Calculated properties

DFT-r2SCAN predicts that rhombohedral RbGdO2 (R-3m, #166) has a net moment of 1.75 μB/atom. DFT-r2SCAN gives LuVO3 perovskite a net moment of 0.40 μB/atom.